First-principles data

Task: estimate the r2SCAN result for orthorhombic NiCo₄Rh₃ (Pmm2).
Answer: mean atomic volume 12.1 Å³ per atom